Computed values

Compound & Space group & System & Method & Mean atomic volume [Å³/atom] \\
\hline
Co$_{3}$Ni$_{4}$Ge$_{4}$ & P3m1 & - & PET-OMat-S (machine-learned potential) & 12 \\
TaNb$_{6}$N$_{7}$ & R$\bar{3}$ & pressurized to 3 GPa & r2SCAN & 11 \\